Computed values

Crystal & Space group & Case & Functional & Remark & Highest spin moment of any atom [μB] \\
\hline
MoS4Se2Te2Ti3 & Cm & - & HSEsol & - & 1.085 \\
Al5GaP6 & P-4m2 & neutral point defect Vac_P (site 2 of 3), 48-atom supercell & DFT (PBEsol) & - & 0.067 \\
willemite (zinc silicate) & - & point defect Sb_Zn (site 2 of 2), 1 out of 12 & DFT-LDA & doubtful: differences from other cells or methods may come from unequal k-meshes, smearings or other settings & 0.259 \\
CsK2O8P2Sc & P-3m1 & point defect Sr_K, 1 out of 4 & DFT (PBEsol) & - & 0.375 \\